Simulation summary

compound  symmetry  case  functional  remark  result
amorphous InGaZnO₄ quenched at 270 K/ps  -  O atom (bonded to 1 Ga and 3 Zn; 2.84 Å from the defect) at interstitial H (charge +1; as a hydroxyl; nearest metals Ga at 2.3 Å, In at 2.5 Å, Ga at 2.5 Å, Zn at 2.6 Å and Ga at 2.7 Å)  DFT-r2SCAN  not checked against measurements; a learned potential made the glass; without the cell's charged background, about 0.2 eV higher per unit of positive charge; with the core hole its sign may differ  initial-state O 1s binding energy relative to the average for oxygen in the defect-free film 0.20 eV; O 1s BE shift (initial state only, same atom, defective minus pristine) 0.20 eV
lanthanum ditelluride  Pma2  after r2SCAN structural relaxation, unit cell with b < a < c  DFT-PBEsol  without dispersion, so weakly bound layers or chains may lie too far apart  ballistic conductance per unit area across the (111) plane 0.0535 ×10¹⁵ S/m²
ScRu₆P₄  P-6m2  cell and coordinates from the r²SCAN meta-GGA  r²SCAN + SOC  -  mean Fermi velocity v_F 3.74 ×10⁵ m/s
HfSiO4  I41/amd  interstitial Mo  r²SCAN with HSE06 band edges  a lower state may be missing  highest stable charge q 6 e; lowest charge state that is stable -4 e
zinc monoxide  -  H–H complex (Hᵢ–Hᵢ), charge 0, atom: O with 4 Zn at 1.96 to 2.01 Å, 2.2 Å from the defect  PBEsol ΔSCF on r²SCAN geometries  such values missed their lab check  change in oxygen 1s binding energy from its perfect-crystal value -0.14 eV
(21-32) twin boundary of hexagonal close-packed Ti  -  -  RPBE  not checked against measurements; may depend on the cell's size  interfacial work of separation 3.05 J m-2
β-Si₃N₄(0001) surface with 6.0 NH₂ and 6.0 NH groups per nm²  -  etch step (*N)SiF3 + H2O(g) → *NH + SiF3(OH)(g) (H2O breaking the last Si-N back bond; once the site has reacted with 2 HF; the site also has a dative bond), simulation cell with a 1.50 nm² cross-section parallel to the surface  HSE06-D3(BJ)//r²SCAN+rVV10  not checked against measurements; the reference surface relaxed to a lower form  adsorption energy E_ads prior to reaction, with negative values for exothermic adsorption -0.53 eV; ΔE (separated reactants → separated products) -0.12 eV; energy of reaction from the isolated reactants to the adsorbed products, without desorption -0.97 eV; E_des of the gaseous product 0.85 eV
gaseous CuCl(PF3)  -  name: chloro(trifluorophosphine)copper  ωB97X-D3(BJ)  -  zero-point vibrational energy 0.323 eV; min. harmonic vib. freq. 59 cm^-1; highest harmonic vibrational frequency 946 cm^-1